First-principles data

Crystal & Method & Log10 of the gate leakage in A/cm² \\
\hline
Al–vacancy complex (vacancy on an adjacent fourfold site) in 3 nm of HfO2 atop 1.6 nm of SiO2 in the presence of a +0.4 V dipole & HSE06 trap levels in a multiphonon trap-assisted tunnelling and Tsu-Esaki device model & -4.96 \\